First-principles data

According to DFT-PBE, In2PAs (Cm) has a formation energy of -0.23 eV/atom. At the MACE-MPA-0 (machine-learned potential) level, SnGe₆Pb (Pm) (ε_biax = -1% in the (100) plane) shows an E(ε) − E(0) of 1.792 meV per atom and an average of the two in-plane principal stresses (tension taken as positive) of -1.088 GPa. At the DFT (LDA) level, Ge4SSe2Te (Pm) shows an effective mass of electrons of 0.33 mₑ. According to DFT-PBE, Pb₃Ti₂SnO₉ (Pm) has an effective mass of electrons of 1.50 mₑ. According to SevenNet-l3i5 (machine-learned potential), cubic MgPb₂TeO₆ has a formation energy of -1.45 eV/atom. According to DFT-PBE, CuAu-type InGaAs₂ (ε_biax = +1.5% in the (001) plane) has an E(ε) − E(0) of 2.893 meV per atom and an average of the two in-plane principal stresses (tension taken as positive) of 1.182 GPa. According to DFT (LDA), Mg₂ZrTiO₆ (P4/mmm) (input structure: Cmmm, pressure: 5 GPa) (remark: doubtful: it includes the strain energy of another functional's geometry) has an enthalpy difference with respect to the P4/mmm structure of -0.010 meV per atom. According to DFT-PBE, CsRbZrF₆ (P3̄m1) (ordered P3̄m1 structure with 100% unlike-atom pairs) has a V/N of 19.9 Å^3/atom. According to DFT-PBEsol, GeSiO₄ (C2) (ε_biax = +0.8% in the (001) plane) (remark: doubtful) has a hole conductivity effective mass (directional harmonic mean) of 3.485 mₑ. At the DFT-PBEsol level, KLaCrO₄ (Cmmm) (ordered Amm2 structure with 67% unlike-atom pairs) shows a density of states within about 0.4 eV of the Fermi energy of 0.370 states/eV per atom, a spin polarization near the Fermi level of 97.64 % and a largest on-site spin moment of 2.210 μB. At the WC level, Hf₂ZrTi₂N₅ (R3̄m) shows a density of states within about 0.2 eV of the Fermi energy of 0.392 states/eV per atom. At the DFT-PBE level, SnGe₉Si₆ (P3m1) (ε_biax = +1.2% in the (0001) plane) shows a V/N of 23.6 Å^3/atom. At the DFT-PBE level, tetrarooseveltite (bismuth orthoarsenate) shows a theoretical direct gap Eg,dir of 2.625 eV. According to PBE+U, MgCoZn₈O₁₀ (P3m1) has a magnetic moment of 0.15 μB/atom. According to HSE06@PBE, zirconium(IV) molybdate (P3̄m1) (ε_biax = -1.5% in the (0001) plane) has a theoretical energy gap of 4.91 eV. At the DFT (r2SCAN) level, Si₃TiO₈ (Cmmm) shows an effective mass of electrons of 0.70 mₑ. According to LDA (VWN), a sheet of MoSTe (+2% uniaxial strain along a shortest lattice vector) has a hole conductivity effective mass (directional harmonic mean) of 3.658 mₑ. At the revPBE level, an ultrathin sheet of MoTiSe₄ (same cell size and shape as HfTiSe₄) shows a magnetic moment of 0.16 μB/atom. According to B3LYP, InVC₂ (R3m) has a theoretical energy gap of 1.66 eV. According to DFT-PBE, LiRuN (P6₃mc) has a formation energy of -0.12 eV/atom. At the r2SCAN+rVV10 level, Zn2AsBr (R3m) (remark: doubtful: it includes the strain energy of another functional's geometry) shows a formation energy of -0.49 eV/atom. According to DFT-PBE, Mo2N (I41/amd) has a density of states within about 0.2 eV of the Fermi energy of 0.677 states/eV per atom. At the DFT-PBE level, Ba₂YCu₅S₆ (C2/m) (ε_biax = -1.5% in the (100) plane) shows a theoretical direct gap Eg,dir of 1.043 eV. According to GW (G0W0@PBE), half-Heusler ScPtSb has a theoretical direct gap Eg,dir of 0.922 eV.